Computed values

gaseous BMe2(NSi2H6), name: (disilylamino)dimethylborane by ωB97M-V//ωB97X-D3(BJ) (remark: the ion is at best metastable) => B 2p share of the extra electron's orbital in the relaxed anion 43 %, H 1s share of the extra electron's orbital in the relaxed anion 21 %, Si 3p share of the extra electron's orbital in the relaxed anion 12 %, share of the extra electron's orbital in the relaxed anion that lies outside the free atoms' occupied shells 12 %, root-mean-square radius of the extra electron's orbital in the relaxed anion 2.1 Å
gaseous B(SiCl3)Cl2, name: dichloro(trichlorosilyl)borane by ωB97M-V//ωB97X-D3(BJ) => B 2p share of the extra electron's orbital in the relaxed anion 45 %, Cl 3p share of the extra electron's orbital in the relaxed anion 25 %, Si 3p share of the extra electron's orbital in the relaxed anion 10 %, share of the extra electron's orbital in the relaxed anion that lies outside the free atoms' occupied shells 18 %, root-mean-square radius of the extra electron's orbital in the relaxed anion 1.9 Å